Calculated properties

1. Zr2FePdSb2 (#122): r²SCAN nearest neighbours (Fe–Sb) 2.64 Å, nearest neighbours (Zr–Fe) 2.65 Å, nearest neighbours (Zr–Pd) 2.74 Å
2. Ni5RhSe8 (#216): r²SCAN nearest neighbours (Ni–Se) 2.31 Å, nearest neighbours (Rh–Se) 2.36 Å
3. TlPbAcBr6 (#102): r2SCAN+rVV10 nearest neighbours (Pb–Br) 3.00 Å, nearest neighbours (Ac–Br) 3.03 Å, nearest neighbours (Tl–Br) 3.21 Å
4. TlFeCrS3 (#11): r²SCAN nearest neighbours (Fe–S) 2.26 Å, nearest neighbours (Cr–S) 2.37 Å, nearest neighbours (Tl–S) 3.11 Å
5. Cs4HTeI (#107): r2SCAN+rVV10 nearest neighbours (Cs–H) 2.91 Å, nearest neighbours (Cs–Te) 3.73 Å, nearest neighbours (Cs–I) 3.87 Å
6. HfZrIn2 (#123): r²SCAN nearest neighbours (Hf–Zr) 3.12 Å, nearest neighbours (In–In) 3.12 Å
7. Na2CdRh2O6 (#12): r²SCAN nearest neighbours (Rh–O) 2.00 Å, nearest neighbours (Cd–O) 2.25 Å, nearest neighbours (Na–O) 2.31 Å
8. Sc2CoIr (#225): r²SCAN nearest neighbours (Sc–Co) 2.76 Å, nearest neighbours (Sc–Ir) 2.76 Å
9. CsYbTe4 (#125): r2SCAN+rVV10 nearest neighbours (Te–Te) 2.79 Å, nearest neighbours (Yb–Te) 3.21 Å, nearest neighbours (Cs–Te) 3.90 Å
10. TaNi3Se4 (#215): r²SCAN nearest neighbours (Ni–Se) 2.41 Å, nearest neighbours (Ta–Se) 2.44 Å
11. Nb6SI9 (#2): r2SCAN+rVV10 nearest neighbours (Nb–S) 2.44 Å, nearest neighbours (Nb–I) 2.83 Å
12. MgAg6In (P4/mmm): r²SCAN nearest neighbours (Ag–Ag) 2.89 Å, nearest neighbours (Mg–Ag) 2.92 Å, nearest neighbours (Ag–In) 2.93 Å
13. YMg5Au6 (#10): r²SCAN nearest neighbours (Mg–Au) 2.79 Å, nearest neighbours (Y–Au) 2.95 Å
14. Pd8Te2S (#12): r²SCAN nearest neighbours (Pd–S) 2.50 Å, nearest neighbours (Pd–Te) 2.60 Å
15. C13H13NOSe (#2): r2SCAN+rVV10 nearest neighbours (H–O) 0.99 Å, nearest neighbours (C–H) 1.08 Å, nearest neighbours (C–N) 1.35 Å, nearest neighbours (C–O) 1.35 Å, nearest neighbours (C–C) 1.37 Å, nearest neighbours (C–Se) 1.86 Å
16. Na2Au3Si2 (#12): r²SCAN nearest neighbours (Si–Si) 2.42 Å, nearest neighbours (Au–Si) 2.46 Å, nearest neighbours (Na–Au) 2.94 Å